Computed values

[r²SCAN] amorphous gallium zinc oxide with an atomic Ga:Zn ratio of 2:1, Ga atom (neighbours O at 1.86, 1.87 and 1.98 Å; H at 1.54 Å; nearest metal Ga at 2.83 Å; 1.54 Å from the defect) at interstitial H (charge -1; as H on metal; nearest metals Ga at 1.5 Å, Ga at 3.3 Å, Zn at 3.3 Å, Ga at 3.3 Å and Ga at 3.4 Å) (remark: not checked against measurements; a learned potential made the glass; usually not the lowest form at this charge; includes a lasting rearrangement of the glass; without the cell's charged background, about 0.2 eV higher per unit of positive charge; with the core hole its sign may differ): initial-state Ga 1s binding-energy shift (relative to its element's mean in the defect-free film) = 0.09 eV, initial-state Ga 1s binding-energy shift (relative to the same atom without the defect) = 0.26 eV